Computed values

* Heusler MgNi2In (space group Fm-3m): PBEsol electronic DOS in a window of about ±0.2 eV centered on the Fermi energy 0.589 states/eV per atom, mean carrier speed at the Fermi energy 5.774 10⁵ m/s, direction-averaged ωp 6.633 eV, ⟨ρλ⟩ (orientational average) 7.469 10⁻¹⁶ Ω m²
* F6FeNb (space group Fm-3m), biaxial ε∥ = -1%, (001) plane: PBEsol+SOC electronic DOS in a window of about ±0.2 eV centered on the Fermi energy 0.580 states/eV per atom, highest spin moment of any atom 3.572 μ_B, maximum absolute site-resolved orbital moment m_orb 0.100 μ_B
* HfN3NbTi (space group I4mm): HSE06 electronic DOS in a window of about ±0.2 eV centered on the Fermi energy 0.250 states/eV per atom, Voigt–Reuss–Hill shear modulus 165.2 GPa, VRH-averaged elastic modulus E 417.6 GPa, elastic stiffness c11 571.6 GPa, elastic stiffness c12 245.6 GPa, elastic stiffness c13 118.8 GPa
* L12 Pd3Ti (space group Pm-3m), biaxial ε∥ = -2%, (001) plane: PBEsol electronic DOS in a window of about ±0.2 eV centered on the Fermi energy 0.498 states/eV per atom, mean carrier speed at the Fermi energy 2.207 10⁵ m/s, E_strained − E_unstrained 11.57 meV/atom, mean in-plane stress (negative in compression) -6.803 GPa
* GaRu2V (space group P4/mmm): LDA electronic DOS in a window of about ±0.2 eV centered on the Fermi energy 0.464 states/eV per atom, mean carrier speed at the Fermi energy 3.583 10⁵ m/s
* Hf2InN (space group P63/mmc): MS1 electronic DOS in a window of about ±0.2 eV centered on the Fermi energy 0.344 states/eV per atom
* Pt2Se3Te (space group P3m1): HSEsol electronic DOS in a window of about ±0.2 eV centered on the Fermi energy 0.193 states/eV per atom
* CrH2Ti2 (space group I4/mmm): OFR2 electronic DOS in a window of about ±0.2 eV centered on the Fermi energy 0.639 states/eV per atom
* In2Sn2Te5 (space group P-3m1): LDA+SOC electronic DOS in a window of about ±0.2 eV centered on the Fermi energy 0.280 states/eV per atom
* MgTa2Zr (space group P4mm), lattice parameters set to MgHf2Zr values: r2SCAN-L electronic DOS in a window of about ±0.2 eV centered on the Fermi energy 1.230 states/eV per atom, mean carrier speed at the Fermi energy 2.273 10⁵ m/s
* Au2Hg2MgY (space group P-3m1): r²SCAN electronic DOS in a window of about ±0.2 eV centered on the Fermi energy 0.425 states/eV per atom
* Se3Sn (space group P4/mmm): vdW-DF3-opt1 (remark: doubtful) electronic DOS in a window of about ±0.2 eV centered on the Fermi energy 0.538 states/eV per atom, mean carrier speed at the Fermi energy 9.008 10⁵ m/s
* Hf2N4Ta3 (space group P-3m1): vdW-DF-cx electronic DOS in a window of about ±0.2 eV centered on the Fermi energy 0.333 states/eV per atom
* GaTi5 (space group Cmmm), +1% [001] uniaxial strain: HISS electronic DOS in a window of about ±0.2 eV centered on the Fermi energy 0.858 states/eV per atom
* orthorhombic tungsten phosphide, +2% uniaxial deformation along [100], cell otherwise fixed: LDA electronic DOS in a window of about ±0.2 eV centered on the Fermi energy 0.452 states/eV per atom
* anti-rutile dititanium nitride, +1.5% [110] uniaxial strain: r²SCAN electronic DOS in a window of about ±0.2 eV centered on the Fermi energy 0.462 states/eV per atom, E_strained − E_unstrained 3.245 meV/atom, uniaxial stress (+ tensile, − compressive) 5.471 GPa
* AuCaSiZn2 (space group I4mm): HSE12s electronic DOS in a window of about ±0.2 eV centered on the Fermi energy 0.275 states/eV per atom
* CaCu4In (space group F-43m), -1.5% [001] uniaxial strain: r²SCAN electronic DOS in a window of about ±0.2 eV centered on the Fermi energy 0.450 states/eV per atom, E_strained − E_unstrained 1.151 meV/atom, uniaxial stress (+ tensile, − compressive) -1.493 GPa
* Cu3Au-type InNi3: PBEsol+SOC electronic DOS in a window of about ±0.2 eV centered on the Fermi energy 1.043 states/eV per atom, highest spin moment of any atom 0.245 μ_B, maximum absolute site-resolved orbital moment m_orb 0.020 μ_B
* BaAuGa3 (space group I4mm): r²SCAN electronic DOS in a window of about ±0.2 eV centered on the Fermi energy 0.395 states/eV per atom
* AlAsGa2P2 (space group P-3m1): optPBE-vdW electronic DOS in a window of about ±0.2 eV centered on the Fermi energy 0.453 states/eV per atom
* MoNb2P4Ta (space group Pmm2): r²SCAN electronic DOS in a window of about ±0.2 eV centered on the Fermi energy 0.314 states/eV per atom
* IrRhTi4 (space group P4/mmm): HSE06 electronic DOS in a window of about ±0.2 eV centered on the Fermi energy 0.313 states/eV per atom, Voigt–Reuss–Hill shear modulus 111.5 GPa, VRH-averaged elastic modulus E 280.5 GPa, elastic stiffness c11 368.6 GPa, elastic stiffness c12 109.0 GPa, elastic stiffness c13 129.3 GPa
* Ru3Al2Si (space group P4/mmm), on the lattice of Co3Al2Si: PBEsol electronic DOS in a window of about ±0.2 eV centered on the Fermi energy 0.473 states/eV per atom
* Y2NiZn (space group P4/mmm): LDA electronic DOS in a window of about ±0.2 eV centered on the Fermi energy 0.624 states/eV per atom
* MnSn (space group P213), on the lattice of MnGe: optB86b-vdW electronic DOS in a window of about ±0.2 eV centered on the Fermi energy 0.670 states/eV per atom, spin polarization near the Fermi level -0.93 %, highest spin moment of any atom 1.971 μ_B
* Pd3PtSr2 (space group R-3m), biaxial ε∥ = +1.6%, (10-10) plane: optB86b-vdW electronic DOS in a window of about ±0.2 eV centered on the Fermi energy 0.545 states/eV per atom
* CoW2 (space group I4/mcm): PBEsol electronic DOS in a window of about ±0.2 eV centered on the Fermi energy 0.849 states/eV per atom
* CrMn3Mo2 (space group R-3m), biaxial ε∥ = +1%, (0001) plane: MS-PBEl electronic DOS in a window of about ±0.2 eV centered on the Fermi energy 1.304 states/eV per atom, E_strained − E_unstrained 2.379 meV/atom, mean in-plane stress (negative in compression) 4.006 GPa
* VPt3 (space group Pm-3m), +1.5% uniaxial strain along [001]: r2SCAN+SOC electronic DOS in a window of about ±0.2 eV centered on the Fermi energy 0.940 states/eV per atom, highest spin moment of any atom 1.688 μ_B, maximum absolute site-resolved orbital moment m_orb 0.048 μ_B; vs observed: unstrained VPt3 (phase not stated): ordered moment = 1 μB (for V, 1.7 K, atomically ordered)
* alpha-titanium, -1% [11-20] uniaxial strain: PBEsol electronic DOS in a window of about ±0.2 eV centered on the Fermi energy 1.132 states/eV per atom, mean carrier speed at the Fermi energy 2.693 10⁵ m/s, E_strained − E_unstrained 0.827 meV/atom, uniaxial stress (+ tensile, − compressive) -1.409 GPa
* orthorhombic copper germanium selenide, biaxial ε∥ = -1%, (001) plane: BEEF-vdW electronic DOS in a window of about ±0.2 eV centered on the Fermi energy 0.171 states/eV per atom, E_strained − E_unstrained 0.973 meV/atom, mean in-plane stress (negative in compression) -0.651 GPa